DFT results

Crystal; Space group; System; Method; Remark; Binding energy of the solute–vacancy pair (positive values mean binding) [eV]
Ru2Al3; I4/mmm; Li diffusion via vacancies, on Al's site, paired with a vacancy of Al; RPBE on r2SCAN geometries; not checked against measurements; -0.07
OsAl; Pm-3m; Sb migration by the vacancy mechanism, on Al's site, paired with a vacancy of Al; RPBE on r2SCAN geometries; "not checked against measurements; in the lowest pair an atom of Os has filled the Al vacancy and left its own site empty"; 0.43
HfC; Fm-3m; Sn migration by the vacancy mechanism, on Hf's site, paired with a vacancy of Hf; RPBE on r2SCAN geometries; "not checked against measurements; a lower resting form isn't counted"; 1.40
WC (tungsten carbide); P-6m2; Au diffusion via vacancies, on W's site, paired with a vacancy of W; RPBE on r2SCAN geometries; not checked against measurements; 1.19
RuAl (ruthenium aluminide); Pm-3m; Ga diffusion via vacancies, on Ru's site, paired with a vacancy of Ru; PBEsol on r2SCAN geometries; not checked against measurements; 0.28
Ni3Si (trinickel silicide); Pm-3m; Na diffusion via vacancies, on Ni's site, paired with a vacancy of Ni; optB86b-vdW on r2SCAN geometries; not checked against measurements; 0.49
Ta2N (ditantalum nitride); P-31m; Cd diffusion via vacancies, on Ta's site, paired with a vacancy of Ta; PBEsol on r2SCAN geometries; not checked against measurements; 0.45
ZrN (zirconium mononitride); Fm-3m; K diffusion via vacancies, on Zr's site, paired with a vacancy of Zr; optB86b-vdW on r2SCAN geometries; not checked against measurements; 0.03
ScAl; Pm-3m; Si diffusion via vacancies, on Al's site, paired with a vacancy of Al; r2SCAN; not checked against measurements; 0.34
CoSi2; Fm-3m; Fe migration by the vacancy mechanism, on Co's site, paired with a vacancy of Co; r2SCAN; not checked against measurements; 0.09
Ti2AlN; P63/mmc; Cr migration by the vacancy mechanism, on Al's site, paired with a vacancy of Al; r2SCAN; not checked against measurements; 0.01
ZrC (zirconium monocarbide); Fm-3m; Pd diffusion via vacancies, on Zr's site, paired with a vacancy of Zr; PBEsol on r2SCAN geometries; not checked against measurements; 3.22
MoP (molybdenum phosphide); P-6m2; Au diffusion via vacancies, on Mo's site, paired with a vacancy of Mo; PBEsol on r2SCAN geometries; "not checked against measurements; a structure wasn't relaxed in its final electronic state"; 0.30
RuTi; Pm-3m; Nb migration by the vacancy mechanism, on Ti's site, paired with a vacancy of Ti; optB86b-vdW on r2SCAN geometries; not checked against measurements; 0.16
RhSi; Pnma; Pt migration by the vacancy mechanism, on Si's site, paired with a vacancy of Si, axes b < a < c; optB86b-vdW on r2SCAN geometries; not checked against measurements; 0.43
AuAl2 (purple gold); Fm-3m; Si diffusion via vacancies, on Al's site, paired with a vacancy of Al; optB86b-vdW on r2SCAN geometries; not checked against measurements; 0.22